Calculated properties

We ran r²SCAN on hexagonal ZrB2 (P6/mmm) (AlB2-type, (0001)[2-1-10] shear, other stress components relaxed) and found that its distance between the Zr-B neighbours that the load stretches most (at 17.5% shear strain) is 2.798 Å and its distance between the Zr-B neighbours that the load stretches most (at 21% shear strain) is 2.858 Å.